Simulation summary

crystal & case & theory & remark & forward intrinsic coercive field (maximum-slope estimate from the switching path) [MV/cm] & theoretical intrinsic coercivity from the steepest slope of the polarization-reversal path, backward [MV/cm] \\
\hline
polar orthorhombic (Pca21) ZrO2 with Zn on 3.12% of the cation sites and Mo on 3.12% of the cation sites & stress-free, one quasi-random Zr30ZnMoO64 cell, uniform polarization reversal with oxygen crossing the cation planes, through Pbcm & r2SCAN+rVV10 & this method missed its lab check; real films switch at far lower fields & 13.3 & 13.1 \\
w-Al$_{0.67}$Sc$_{0.33}$N:(Si,C) with Si substituting 8.33% of cations and C substituting 8.33% of anions & zero stress, single Al$_{28}$Sc$_{16}$Si$_4$C$_4$N$_{44}$ SQS, homogeneous polarization switching via the nonpolar h-BN-like phase & r2SCAN+rVV10 & this method missed its lab check; real films switch at far lower fields & 15.5 & 15.0 \\
wurtzite Al$_{0.75}$Sc$_{0.25}$N with zirconium substituted on 6.25% of cation sites and a compensating cation-vacancy concentration of 2.08% of cation sites & uniform switching path through layered-hexagonal, (0001) film, ε$_{biax}$ = +2%, one quasirandom Al$_{32}$Sc$_{12}$Zr$_3$N$_{48}$ cell & r2SCAN+rVV10 & this method missed its lab check; real films switch at far lower fields & 13.0 & 12.2 \\
Pca2₁ Hf$_{0.5}$Zr$_{0.5}$O$_2$ with Al on 6.25% and Ta on 6.25% of the cation sites & (001) film, 0% biaxial strain, Hf$_{14}$Zr$_{14}$Al$_2$Ta$_2$O$_{64}$ SQS cell, homogeneous polarization switching via the tetragonal phase & LDA & the same calculation in r2SCAN+rVV10 missed its lab check; the tetragonal structure is distorted; real films switch at far lower fields & 11.3 & 12.3 \\
Y-doped wurtzite Al$_{0.67}$Sc$_{0.33}$N with Y on 16.7% of cation sites & uniform switching path through layered-hexagonal, (0001) film, ε$_{biax}$ = 0%, one quasirandom Al$_{24}$Sc$_{16}$Y$_8$N$_{48}$ cell & LDA & the same calculation in r2SCAN+rVV10 missed its lab check; real films switch at far lower fields & 14.3 & 14.3 \\
polar orthorhombic (Pca21) HfO2 with Ce on 12.5% of the cation sites & (111) film at +2% biaxial strain, one quasi-random Hf28Ce4O64 cell, uniform polarization reversal through the tetragonal structure & r2SCAN+rVV10 & this method missed its lab check; real films switch at far lower fields & 11.4 & 12.1 \\
polar orthorhombic ZrO$_2$ with Ti substituting for 12.5% of the cations & (111)-oriented film at -2% epitaxial strain, biaxial, one Zr$_{28}$Ti$_4$O$_{64}$ special quasirandom structure, uniform switching in which polar layers become spacers and vice versa & r²SCAN & the same calculation in r2SCAN+rVV10 missed its lab check; real films switch at far lower fields & 6.1 & 6.0 \\
polar orthorhombic ZrO$_2$ with Ce substituting for 6.25% of the cations & (001)-oriented film at +3% epitaxial strain, biaxial, one Zr$_{30}$Ce$_2$O$_{64}$ special quasirandom structure, uniform switching in which polar layers become spacers and vice versa & GGA-PBEsol & the same calculation in r2SCAN+rVV10 missed its lab check; real films switch at far lower fields & 27.7 & 25.9 \\
polar orthorhombic (Pca21) HfO2 with Al on 6.25% of the cation sites and Ta on 6.25% of the cation sites & (001) film at 0% biaxial strain, one quasi-random Hf28Al2Ta2O64 cell, uniform polarization reversal with oxygen crossing the cation planes, through Pbcm & LDA & the same calculation in r2SCAN+rVV10 missed its lab check; real films switch at far lower fields & 16.6 & 15.9 \\
polar orthorhombic (Pca21) ZrO2 with Ga on 6.25% of the cation sites and compensating vacancies on 1.56% of the O sites & (001) film at -3% biaxial strain, one quasi-random Zr30Ga2O63 cell, uniform polarization reversal with oxygen crossing the cation planes, through Pbcm & LDA & the same calculation in r2SCAN+rVV10 missed its lab check; real films switch at far lower fields & 12.9 & 11.1 \\
Ca and Ti co-doped wurtzite Al$_{0.67}$Sc$_{0.33}$N (4.17% and 4.17% of cation sites, respectively) & zero stress, single Al$_{28}$Sc$_{16}$Ti$_2$Ca$_2$N$_{48}$ SQS, homogeneous polarization switching via the nonpolar h-BN-like phase & LDA & the same calculation in r2SCAN+rVV10 missed its lab check; probably an upper bound; real films switch at far lower fields & 6.1 & 5.3 \\
polar orthorhombic (Pca21) HfO2 with Ca on 6.25% of the cation sites and compensating vacancies on 3.12% of the O sites & (001) film at 0% biaxial strain, one quasi-random Hf30Ca2O62 cell, uniform polarization reversal through the tetragonal structure & r²SCAN & the same calculation in r2SCAN+rVV10 missed its lab check; the tetragonal structure is distorted; real films switch at far lower fields & 16.1 & 9.8 \\
polar orthorhombic (Pca21) Hf$_{0.25}$Zr$_{0.75}$O$_2$ with Sc on 6.25% of the cation sites and compensating vacancies on 1.56% of the O sites & fully relaxed at zero stress, one Zr$_{23}$Hf$_7$Sc$_2$O$_{63}$ special quasirandom structure, uniform switching path that exchanges the polar and spacer layers & r2SCAN+rVV10 & this method missed its lab check; real films switch at far lower fields & 9.9 & 9.0 \\
polar orthorhombic (Pca21) HfO$_2$ with Cr on 12.5% of the cation sites and compensating vacancies on 3.12% of the O sites & cell relaxed to zero stress, single Hf$_{28}$Cr$_4$O$_{62}$ SQS, all units switched together through Pbcm, oxygen penetrating the cation planes & LDA & the same calculation in r2SCAN+rVV10 missed its lab check; includes an atom's hop to another site; real films switch at far lower fields & 24.0 & 25.4 \\
polar orthorhombic (Pca21) ZrO2 with Ca on 3.12% of the cation sites and W on 3.12% of the cation sites & stress-free, one quasi-random Zr30CaWO64 cell, uniform polarization reversal with the polar and spacer layers swapping roles & LDA & the same calculation in r2SCAN+rVV10 missed its lab check; real films switch at far lower fields & 9.5 & 9.7 \\
AlN (wurtzite), O content 6.25% of anion sites, compensating cation vacancies 2.08% of cation sites & (0001) film at +2% biaxial strain, Al47N45O3 cell, uniform polarization reversal through the layered hexagonal structure & LDA & the same calculation in r2SCAN+rVV10 missed its lab check; real films switch at far lower fields & 26.0 & 26.1 \\